Simulation summary

RPBE on r2SCAN+rVV10 geometries gives one Nb atom on substrate-free monolayer 1H-WSe2 with an isolated O_Se point defect in the top Se sublayer (remark: the same calculation in r2SCAN+rVV10 missed its lab check; the highest hop lies on one face, not in the crossing) a relative energy of the permeation transition state (reference: isolated atom) of -0.89 eV and an energy relative to an adatom on the pristine sheet at the transition state for passing through of 0.33 eV.